In3Ga2B2N7 (space group #160); r2SCAN meta-GGA (remark: doubtful: the gap is so narrow that the bands may be inverted); electron effective mass: 0.12 m0
ScAu4In (space group #65); HSE03; theoretical E_gap: 0.00 eV
ScAlSn (space group #139); PET-OMat-S (machine-learned potential); lowest zone-center optical phonon frequency (negative if imaginary): 73.90 cm⁻¹
ZrNbV4 (space group #216), +1% uniaxial strain along [111]; optPBE-vdW; V/N: 15.9 Å3/atom
V2Os (space group #164); HSE06 hybrid DFT; C33: 472.2 GPa; C44: 175.0 GPa; VRH Poisson's ratio: 0.278; polycrystalline longitudinal sound velocity: 6.407 km s⁻¹; speed of sound (shear waves, polycrystal): 3.551 km s⁻¹; elastic Debye temperature θ_D: 498.8 K
MgIrNi2C (space group P4/mmm); r2SCAN meta-GGA; density of states within about 0.2 eV of the Fermi energy: 0.528 states/eV per atom; directionally averaged bare plasma frequency: 3.724 eV; Drude plasma frequency for light polarized in the basal plane: 3.450 eV; ω_p ∥ c: 4.218 eV; ⟨ρλ⟩ (orientational average): 13.49 10⁻¹⁶ Ω m²; in-plane ρλ product: 16.21 10⁻¹⁶ Ω m²
CdO (space group Cmc21); r2SCAN meta-GGA; elastic Debye temperature θ_D: 206.2 K [experiment: CdO (Fm-3m): Debye temperature 450 K]
ZnTiO3 (space group #36), -1.5% uniaxial strain along [010]; SevenNet-0+D3(BJ) (machine-learned potential); V/N: 10.6 Å3/atom
MoCu3Al2 (space group P4/mmm); BEEF-vdW; V/N: 13.5 Å3/atom
LaAgMo2O8 (space group #82), +1.5% biaxial strain in the (001) plane; r2SCAN meta-GGA; lowest zone-center optical phonon frequency (negative if imaginary): 70.81 cm⁻¹; average high-frequency dielectric constant: 4.390; n_avg (long-wavelength limit, mean over directions): 2.095; n_e − n_o: -0.030
La2Au (space group #164), on the lattice of La2Ir; DFT (PBEsol) (remark: doubtful); average electron speed at the Fermi level: 2.515 10⁵ m/s; Drude plasma frequency for light polarized in the basal plane: 3.620 eV; ⟨ρλ⟩ (orientational average): 13.85 10⁻¹⁶ Ω m²
Hf2Ti3N4 (space group #164); DFT (PBEsol); V/N: 11.2 Å3/atom
Ru2Cu (space group I4/mmm); r2SCAN meta-GGA; resistivity ρ at 300 K: 7.2 μΩ·cm
ScPb2TaO6 (space group #38); DFT (PBEsol); V/N: 13.6 Å3/atom
InAl2PAs2 (space group #119), at 3 GPa; MS2; V/N: 22.8 Å3/atom
CaLaAu2 (space group #225); SevenNet-0 (machine-learned potential); V/N: 25.8 Å3/atom
MgSc2Se4 (space group I-42m); r2SCAN+D3(BJ)-ATM; lowest zone-center optical phonon frequency (negative if imaginary): 67.01 cm⁻¹; average high-frequency dielectric constant: 5.026; n_avg (long-wavelength limit, mean over directions): 2.242; n_e − n_o: -0.102
BaSr2CaSe4 (space group #65); r2SCAN meta-GGA; V/N: 31.0 Å3/atom
Sn2CAs4 (space group #41); HSE06 hybrid DFT (remark: doubtful); theoretical lowest direct bandgap: 0.808 eV
BaPdAs2 (space group #63); r2SCAN meta-GGA (remark: without LO-TO splitting); top zone-centre optical mode: 188 cm⁻¹
PbSi5C6 (space group #25); r2SCAN meta-GGA; V/N: 11.4 Å3/atom
Ta2C (space group #227); DFT-LDA; density of states within about 0.4 eV of the Fermi energy: 0.669 states/eV per atom
LuBiO4 (space group #15); HSE06 hybrid DFT; theoretical E_gap: 2.03 eV
Pt5ZnAl2 (space group #65); DFT (PBEsol); E_f: -0.80 eV atom⁻¹
CaPtP (space group #194); PET-OMat-S (machine-learned potential); lowest zone-center optical phonon frequency (negative if imaginary): 53.86 cm⁻¹
Ba2LiO2Br (space group #166); HSE06 hybrid DFT; theoretical E_gap: 4.16 eV
CaBiO2Cl (space group #11); DFT (PBEsol); V/N: 19.4 Å3/atom
InGaAsSb (space group #99); r2SCAN meta-GGA; unit cell dimension a: 3.862 Å; unit cell dimension c: 6.969 Å; crystal density: 6.090 g cm⁻³; average nearest-neighbor distance ⟨d_NN⟩: 2.657 Å; shortest Ga nearest-neighbour distance: 2.717 Å; maximum first-shell Ga–neighbour separation r_max: 2.772 Å
Ba3PtO4 (space group #139); r2SCAN meta-GGA; unit cell dimension a: 6.400 Å; unit cell dimension c: 7.114 Å; crystal density: 7.650 g cm⁻³; average nearest-neighbor distance ⟨d_NN⟩: 2.309 Å
HfPt2Se5Te (space group Cm); SCAN+rVV10; V/N: 24.1 Å3/atom
Ti2AlSiGe (space group Imm2); HSE06 hybrid DFT; theoretical E_gap: 0.00 eV
MgZnSe2 (space group R3m), -3.6% biaxial strain in the (0001) plane; GW (G0W0 from PBE); theoretical E_gap: 2.96 eV